Crystal & Symmetry & System & Functional & Remark & Result \\
\hline
otherwise clean GaN(10$\bar{1}$0) surface & - & reaction CH3* + H* → CH4(g) (recombinative desorption) at two top atoms that face each other across a trough (Ga-CH3 and N-H), lateral cell area of 1.32 nm² & transition-state theory on r2SCAN+rVV10 & this method missed its lab check on barriers & log₁₀ of the first-order rate constant for barrier crossing at 700 °C, in s⁻¹ 5.8; log₁₀ of the first-order rate constant for barrier crossing at 900 °C, in s⁻¹ 7.1; log₁₀ of the first-order rate constant for barrier crossing at 1100 °C, in s⁻¹ 8.0 \\
HfO2/SiO2 on Si0.75Ge0.25(001) strained to Si & - & Si atom (bonded to 2 H at 1.48 to 1.50 Å, 1 O at 1.65 Å and 1 Ge at 2.38 Å; bonded to the added H; 0.3 Å into the amorphous SiO2 from the Si0.75Ge0.25/SiO2 interface at the channel's lower face) at interstitial H (charge -1; 1.3 Å into the amorphous SiO2 from the Si0.75Ge0.25/SiO2 interface at the channel's lower face) in a stack & PBEsol ΔSCF on HSE06 geometries & atoms' shifts narrowly missed their lab check; one small model of the interface; the alloy is an ordered stand-in; the frozen core made Si's shifts 12% too large in test molecules; includes this model's interface dipole & Si 2p core-level shift relative to the mean binding energy inside defect-free Si$_{0.75}$Ge$_{0.25}$ 0.65 eV; initial-state component of the Si 2p binding-energy shift, referenced to the average peak position inside the pristine Si$_{0.75}$Ge$_{0.25}$ -0.12 eV; Si 2p core-level shift due to final-state screening, measured from the interior average of the Si$_{0.75}$Ge$_{0.25}$ with the defect absent 0.77 eV \\
low-density amorphous structure of InGaZnO$_4$ at 5.24 grams per cubic centimetre & - & In atom (bonded to 6 O; 3.94 Å from the defect) at an O vacancy with one H 2.5 Å away (charge -1; as H on metal; the missing O was bonded to 1 In and 2 Zn; the metals nearest to the vacant site are Zn at 1.2 Å, In at 1.9 Å, Zn at 2.8 Å, Ga at 3.1 Å and Ga at 3.4 Å) & r2SCAN & such values missed their lab check, which had only other elements; a learned potential made the glass; metals trap two of the electrons, and in HSE06 such forms are almost never as stable as charge +1 & ¹¹⁵In quadrupolar coupling constant C_Q -333 MHz; quadrupolar asymmetry parameter η$_Q$ 0.75 \\
Ru(0001) (clean) & - & band of the skeletal bend at CH bonded to two C and N (mixed with the rock of CH3 bonded to C; the 2nd highest in wavenumber of 3 such; one mode per cell) at the reacting site after the step SiH3(NiPr2) → SiH3* + NiPr2*, A$_{cell}$ = 1.0 nm² & PBEsol & such values missed their lab check in r2SCAN+rVV10; the product may have lower forms & band position (harmonic approximation) 353 cm^-1 \\
tetragonal SrTiO3 & I4/mcm & Ir on Ti's site, charge +1, spin 1, about C1 symmetry, nucleus: O with 1 Ir at 1.89 Å, 1 Ti at 2.11 Å and 3 Sr at 2.68 to 2.79 Å, 1.89 Å from the atom with the most spin & r2SCAN on HSE06 geometries & some of the distortion may be the host's own & C$_Q$(¹⁷O) -3.86 MHz; N↑ − N↓ in the atom's Voronoi cell 0.264 electrons \\
Al$_4$Sb$_3$As & P$\bar{4}$3m & Au on the Al site (AuAl), chemically ordered alloy, growth conditions giving the lowest formation energy, Δμ(Au) = -0.42 eV, Δμ(Al) = -0.48 eV with respect to elemental Au and Al & r2SCAN+rVV10 with HSE06 band edges & not converged with the cell's size; not checked against measurements & formation energy at the VBM for charge state +1 1.99 eV \\
I-doped ZnTe (F-43m, 6.25% of Te sites substituted, 1.1×10²¹ cm⁻³) & - & periodic impurity array (q = 0), undoped r2SCAN+rVV10 latt. params., w/o SOC & TASK on r2SCAN geometries & not checked against measurements & calculated undoped host band gap 2.618 eV \\
m-hafnium dioxide & - & Sr-W pair (SrHf–WHf), charge +1, spin 1/2, about C1 symmetry, nucleus: Hf with 7 O at 2.04 to 2.27 Å, 3.89 Å from the atom with the most spin & HSE06 & this charge is never the stable one; the isotropic part lacks core polarization & Hf-177 isotropic HFCC 5.35 MHz; dipolar ¹⁷⁷Hf hyperfine coupling constant T (A∥ = a$_{iso}$ + 2T) 2.83 MHz \\
Zn4SeS3 & P-43m & Ta on Zn's site, an ordered alloy & HSE06 & - & nearest-neighbour distance d$_{NN}$ of Ta (neighbour: S), charge +3 2.30 Å; tantalum displacement from the lattice site in the +3 charge state 0.01 Å; nearest-neighbour distance d$_{NN}$ of Ta (neighbour: S), charge +1 2.40 Å; tantalum displacement from the lattice site in the +1 charge state 0.04 Å; nearest-neighbour distance d$_{NN}$ of Ta (neighbour: S), charge 0 2.35 Å; tantalum displacement from the lattice site in the 0 charge state 0.42 Å \\
Mg solute atom at the [1$\bar{1}$0]-axis Σ11 symmetric tilt CSL boundary on the (332) plane of fcc Cu & - & solute at its minimum-energy site, area per solute 1.20 nm² & r2SCAN & - & shortest Mg–Cu interatomic distance involving the solute 2.57 Å; Bader charge of the Mg solute 1.58 e; atomic volume of the Mg solute (Voronoi) 13.9 Å^3 \\
α-quartz silicon dioxide & P3$_2$21 & S-Zr pair (SO–ZrSi), total magnetic moment 1 μB for q = +1 and 0 μB for q = 0 & DD-r2SCAN & it has rearranged away from the named sites; one vibration describes it poorly; such values missed their lab check & Huang–Rhys S of the final charge state +1 after a vertical transition at the geometry of charge state 0 66; effective vibrational energy ħΩ of the charge +1 state along the +1/0 configuration coordinate 21 meV; Huang–Rhys S of the final charge state 0 after a vertical transition at the geometry of charge state +1 72; effective vibrational energy ħΩ of the charge 0 state along the +1/0 configuration coordinate 18 meV; free-to-bound emission linewidth at 0 K (electron capture in charge state +1) 0.52 eV; free-to-bound emission linewidth at 0 K (hole capture in charge state 0) 0.52 eV \\
CH2CH2I adsorbed on Ir(111) precovered with 1.9 (Cp) per nm² & - & 1.61 nm² cell & r2SCAN+rVV10//rev-vdW-DF2 & the same calculation in rev-vdW-DF2 missed its lab check on clean surfaces; the layer has a lower arrangement that the search missed & ΔE$_f$ (vs. CH$_4$(g), HI(g), H$_2$(g)) 0.59 eV \\
an extra S atom in amorphous TaN & - & in one cell, at the highest saddle of the easiest endless path, with nearby atoms N 1.61, Ta 2.33, Ta 2.34, Ta 2.80 Å away, without zero-point energy & RPBE on rescaled r2SCAN geometries & not checked against measurements; the glass itself settled at a site, which makes this unsure; the glass itself settled at a saddle, which makes this unsure; a most stable site has a host atom moved to another place, and a lower one may have been missed; one hop may have a higher saddle; for H in metallic glasses such barriers are mostly above the measured ones; a learned potential made the glass & activation energy for diffusion Q$_d$ 5.01 eV \\
dissociation of aqueous [Pt(NH$_3$)$_3$(H$_2$O)]²⁺ into [Pt(NH$_3$)$_3$(OH)]⁺ and H⁺ & - & - & LC-ωPBE-D3(BJ)/SMD//B3LYP-D4 with no outer waters and a literature proton hydration energy & the same calculation in ωB97M-V/SMD missed its lab check; the method's mean absolute error on like measurements is 4.1 log units & pKa (25 °C) 5.9 \\
O vacancy near the interface of a HfO$_2$ and SiO$_2$ bilayer on Si(110), HfO$_2$ outermost & - & 0.4 Å into the amorphous SiO2 from interface 3, the second interface of SiO2 with HfO2, total charge 0, reaction: Si-Si + H2 → Si-H + H-Si & HSE06 + transition-state theory with a kT/h prefactor & one path at one site in one model; the reactants have a lower arrangement; not checked against measurements & log10 of the ZPE-corrected forward rate constant in s⁻¹ at 125 °C -15.3; log10 of the ZPE-corrected forward rate constant in s⁻¹ at 400 °C -3.5 \\
intermediate along the protonolysis pathway GeCl(NH$_2$)$_3$(g) + NH$_3$(g) → Ge(NH$_2$)$_4$(g) + HCl(g) & - & 2S + 1 = 1, sole reacting bonds: old H-N, new Ge-N & ωB97X-D3(BJ) & - & ΔS(298 K, 1 bar) relative to separated reactants -157.5 J/(mol K); net Hirshfeld charge on the first reactant moiety -0.29 e \\
otherwise hydrogen-covered germanium (110) surface & - & reaction CH3* + H* → CH4(g) (recombinative desorption) at two top atoms that face each other across a trough (Ge-CH3 and Sn-H), lateral cell area of 1.36 nm² & r2SCAN+rVV10 & - & zero-point-energy correction to the energy barrier from the initial state of the path -0.09 eV; ΔZPE of reaction (to separated products) 0.04 eV \\
HZO (HfZrO$_4$) & Pc & La on the Zr site (LaZr), total magnetic moment 3 μB for q = +2 and 2 μB for q = +1 & r2SCAN & the same atoms are lower as another defect; the spin is unsure; one charge would lose its carrier to a band; the host also self-traps holes; from an extrapolated curve; such barriers missed their lab check, and real ones can be far lower & classical activation energy for hole capture at charge +1, from the CC diagram 0.25 eV; nonradiative hole capture barrier in the Marcus approximation, charge state +1 before capture 0.26 eV \\
hydroxylated rutile SnO$_2$ (110) surface with terminal and bridging OH densities of 4.7 and 4.7 nm⁻² respectively & - & reaction O-In(acac)2* + H2O → O-In(OH)(acac)* + Hacac (co-reactant's ligand exchange; following O-H* + In(acac)3 → O-In(acac)2* + Hacac; the grafted In is bonded to one O and one OH of the surface), lateral cell area of 1.29 nm² & r2SCAN+rVV10 & not checked against measurements; other bonds change too; sensitive to the slab's thickness & energy change on going from the separated reactants to the separated products 0.58 eV; E(adsorbed products) − E(separated reactants), before desorption -0.68 eV; energy of desorption of the gaseous product 1.26 eV \\
amorphous InGaO_x (In/Ga = 2/1) & - & O atom (bonded to 2 In and 1 Ga at 1.87 to 2.15 Å), defect-free, melt-quenched sample 3 & HSE06 on r2SCAN geometries & such values missed their lab check; a learned potential made the glass & ¹⁷O NMR quadrupolar coupling parameter C_Q 4.97 MHz \\
reaction MoO2(acac)2* + O* → MoO2(CH3C(O)CC(CH3)O)(acac)* + OH* on Mo(110) precovered with 9.1 O per nm² & - & 1.75 nm² cell, acac: acetylacetonate & RPBE//rev-vdW-DF2 & - & activation energy relative to the separately adsorbed reactants 1.79 eV \\
Ge(100)-(2×1), with one H on each dimer atom & - & Ti atom (in C6H18N3Ti; bonded to 3 N, and to Ge of the surface) of the adsorbed product of the step Ge-H* + Ti(NMe2)4 → Ge-Ti(NMe2)3* + HNMe2, coverage 0.78 per nm² & r2SCAN on r2SCAN+rVV10 geometries & the product may have lower forms & ground-state QTAIM charge of Ti 1.88 e \\
amorphous GaZnO_x (Ga/Zn = 1/1) & - & O atom (bonded to 4 Zn; 2.90 Å from the defect) at an O vacancy holding one H (charge +1; as H on metal; the missing O was bonded to 2 Ga and 2 Zn; nearest metals Ga at 1.8 Å, Ga at 2.1 Å, Zn at 2.4 Å, Zn at 2.4 Å and Zn at 3.5 Å) & r2SCAN & such values missed their lab check; a learned potential made the glass & ¹⁷O NMR quadrupolar coupling parameter C_Q 2.83 MHz; quadrupolar asymmetry parameter η$_Q$ 0.83 \\
SiH$_3$Cl(a) → SiH$_2$Cl(a) + H(a) on Si-terminated NbSi$_2$(10$\bar{1}$2) predosed to a coverage of 16.3 F atoms/nm² & - & lateral cell area: 1.53 nm² & optB88-vdW//rev-vdW-DF2 & the same calculation in rev-vdW-DF2 missed its lab check on clean surfaces' barriers; the layer has a lower arrangement that the search missed; the surface itself rearranges; the layer rearranges into a lower form than its reference; may include a further rebuilding of the surface; only an estimate, as no saddle converged & E$_{TS}$ − E(gas-phase reactant) 0.91 eV; ΔΔE_TS (covered − clean, each vs. gas phase) 1.72 eV \\
a-In–Ga–Zn–O with cation ratio In:Ga:Zn = 2:1:3 & - & O atom (neighbours Zn at 1.94 Å (which has 4 O), Ga at 2.01 Å (5 O), Zn at 2.12 Å (4 O), In at 2.33 Å (6 O); 3.14 Å from the defect) at an O vacancy (charge +2; the missing O was bonded to 2 Ga and 2 Zn; nearest metals Ga at 1.9 Å, Zn at 2.4 Å, Ga at 2.4 Å, Zn at 2.5 Å and Zn at 3.6 Å) & r2SCAN & such values missed their lab check; a learned potential made the glass; includes a lasting rearrangement of the glass & ¹⁷O NMR quadrupolar coupling parameter C_Q -3.39 MHz; quadrupolar asymmetry parameter η$_Q$ 0.59 \\
ferroelectric o-phase (Pca21) Hf$_{0.5}$Zr$_{0.5}$O$_2$ (001) layer between two grounded Ti-terminated TiN (111) contacts & - & 8 cation planes thick, ordered alloy, rock-salt TiN strained to fit the film, abrupt single-domain model, polarization counted from cubic fluorite, with 1/2 O added and 1/2 H added for each outermost cation at its top interface, at the bottom electrode & PBEsol on r2SCAN+rVV10 geometries & the same calculation in r2SCAN+rVV10 missed its lab check; includes any change in the interface's bonding & electron barrier change ΔΦ$_n$ upon polarization switching (away from the electrode minus toward it) 0.51 eV \\
4H-silicon carbide & P6$_3$mc & Al-H pair (Al$_{Si}$–H$_{i}$), Si(k) site, total magnetization 1 μ_B (q = -1) and 0 μ_B (q = -2) & HISS & one charge is never the lowest (negative U); the pair isn't bound at some charges; such values missed their lab check & free-to-bound emission linewidth at 0 K (electron capture in charge state -1) 0.62 eV; free-to-bound emission linewidth at 0 K (hole capture in charge state -2) 0.52 eV \\
a-In–Ga–Zn–O with cation ratio In:Ga:Zn = 3:1:1 & - & Zn atom (bonded to 4 O; to 5 O without the defect; 2.53 Å from the defect) at an O vacancy with one H 3.4 Å away (charge -1; as H on metal; the missing O was bonded to 2 In, 1 Ga and 1 Zn; the metals nearest to the vacant site are In at 1.9 Å, In at 1.9 Å, In at 2.5 Å, Zn at 2.5 Å and Ga at 3.3 Å) & r2SCAN & such values missed their lab check; a learned potential made the glass; metals trap two of the electrons, and in HSE06 such forms are almost never as stable as charge +1 & ⁶⁷Zn NMR quadrupolar coupling parameter C_Q 33.7 MHz; quadrupolar asymmetry parameter η$_Q$ 0.37 \\
Si(100) 2×1 with both atoms of every dimer bearing one H & - & etch step I(g) → I (on its neighbour Si and a further Si), with the surface's Si-Si parted (the first reaction of I• near the Si-Si back bond of (*Si)2(*SiH)SiI), A = 1.18 nm² per surface cell & r2SCAN+rVV10 & the saddle may be that of another motion; without the halogen atom's spin-orbit coupling & zero-point vibrational energy correction to the TS energy, with separated reactants as the zero of energy -0.01 eV \\
the aqueous cleavage of the Ge-F bond of Ge(OH)3-F by F⁻ & - & 3 further explicit waters, etchant at 1 mol/L, associative path & LC-ωPBE-D3(BJ)/SMD//B3LYP-D4 & this method missed its lab check & Gibbs free energy of the reactant complex relative to the separated reactants at 25 °C 12.3 kJ/mol; free energy of the Ge–F bond-forming transition state TS1 relative to the isolated reactants at 25 °C 28.1 kJ/mol; Gibbs free energy of the intermediate (adduct) relative to the separated reactants at 25 °C -9.1 kJ/mol; Gibbs energy at 25 °C of the second transition state, where the germanium–fluorine bond breaks, referenced to infinitely separated reactants 25.3 kJ/mol; G(product complex) − G(separated reactants) at 25 °C 13.2 kJ/mol \\
adsorbate-free β-Ga$_2$O$_3$(010) & - & Zr atom (in Cl3Zr; bonded to 3 Cl, and to 3 O of the surface) of reacted ZrCl4 (split into Cl3Zr (on Ga and O) and Cl (on Ga)), at a coverage of 0.73/nm² & r2SCAN+rVV10 & the surface is metastable, as it has a lower form; other products may be lower & minimum Zr–Cl bond length 2.38 Å; longest Zr–Cl bond length 2.67 Å; minimum adsorbate–substrate bond length d(Zr–O) 1.94 Å; largest Zr(adsorbate)–O(surface) bond distance 2.24 Å; z coordinate relative to the highest non-hydrogen atom of the slab without adsorbate 1.6 Å \\
NaTaO$_3$ (perovskite) & - & (111)-oriented film under +2% biaxial strain, space group P21/c, pseudocubic setting with a ≤ b ≤ c & PBEsol & the same calculation in PBEsol on the r2SCAN+rVV10 structure missed its lab check & optical relative permittivity parallel to a 5.30; high-frequency dielectric constant along b 5.30; high-frequency dielectric constant along c 5.32 \\